Simulation summary

1. Nb2W3Ta4 in P-3m1: optB88-vdW average DOS within approximately ±0.2 eV of the Fermi level 0.936 states/eV per atom
2. NiAu4Ag in P4/mmm, +3% shear strain between [100] and [001]: AM05 average DOS within approximately ±0.2 eV of the Fermi level 0.483 states/eV per atom